{"formula": "platinum tetrafluoride (PtF₄)", "sg": "#109", "xc": "DD-RSH-CAM", "calculated band gap [eV]": 5.42}
{"formula": "Nb4ZnAlC2", "sg": "P-6m2", "xc": "TPSS", "calculated band gap [eV]": 0.00}
{"formula": "YZn₂Al", "sg": "#194", "case": "on the lattice of YPd2Al", "xc": "r2SCAN", "calculated band gap [eV]": 0.00}
{"formula": "Rb₂VF₄", "sg": "#139", "case": "spins parallel", "xc": "HSE06", "calculated band gap [eV]": 2.84}
{"formula": "Cu2ZnSnS4", "sg": "C2", "xc": "PBE0-1/3", "calculated band gap [eV]": 2.64}
{"formula": "LaAu₂Li₂", "sg": "#139", "case": "-0.8% biaxial strain in the (001) plane", "xc": "HISS+SOC", "calculated band gap [eV]": 0.00}
{"formula": "TiVMo₂O₆", "sg": "#146", "xc": "PBEsol", "remark": "doubtful", "calculated band gap [eV]": 0.00}
{"formula": "K₂Li₂SrP₂", "sg": "#166", "case": "-1% biaxial strain in the (0001) plane", "xc": "vdW-DF-cx", "calculated band gap [eV]": 0.00}
{"formula": "NaCdPS4", "sg": "I-4", "xc": "TASK", "calculated band gap [eV]": 4.27}
{"formula": "MnPt₄Ni₅", "sg": "#83", "xc": "LDA", "calculated band gap [eV]": 0.00}
{"formula": "Ba2MgS2Br2", "sg": "I4/mmm", "case": "+1.2% biaxial strain in the (001) plane", "xc": "r2SCAN", "calculated band gap [eV]": 3.04}
{"formula": "Ca₂BiNbO₆", "sg": "#12", "case": "-3% uniaxial strain along [010], other dimensions held", "xc": "HSE06", "calculated band gap [eV]": 2.93}
{"formula": "Fe2AgMg3", "sg": "P4/mmm", "xc": "HSE06", "calculated band gap [eV]": 0.00}
{"formula": "W2Mo2SeTe7", "sg": "P3m1", "xc": "evGW0@PBEsol", "calculated band gap [eV]": 0.76}
{"formula": "InAl₄N₂As₃", "sg": "#160", "case": "on the lattice of InGa4N2As3", "xc": "vdW-DF3-opt2", "calculated band gap [eV]": 0.00}
{"formula": "Ti₃Re₈Al", "sg": "#156", "case": "+3% biaxial strain in the (0001) plane", "xc": "optB88-vdW", "calculated band gap [eV]": 0.00}